{"compound": "szomolnokite (FeSO4·H2O)", "space_group": "C2/c", "system": "start: r²SCAN", "method": "G0W0@r2SCAN", "r2SCAN+G0W0 band gap [eV]": 4.97, "smallest same-spin direct gap from G0W0 on top of r²SCAN [eV]": 4.98, "exchange splitting of the conduction band minimum from G0W0 on top of r2SCAN [eV]": 0.00, "VBM spin splitting from G0W0 with an r2SCAN starting point [eV]": 0.00}
{"compound": "orthorhombic C2 N2 Se2", "space_group": "P212121", "method": "derived from diffusion Monte Carlo on cohesion (with LDA's fixed nodes) and from the RPA on formation and cohesion (on r2SCAN's orbitals)", "RPA underbinding in the cohesive energy [eV/atom]": 0.21}
{"compound": "orthorhombic strontium manganese oxide Sr2MnO3", "space_group": "Pca21", "method": "r2SCANh", "net spin moment [μB/atom]": 0.00}
{"compound": "orthorhombic Cu1 La1 Si1 Te4", "space_group": "I222", "method": "r2SCAN+rVV10", "theoretical E_gap [eV]": 0.00}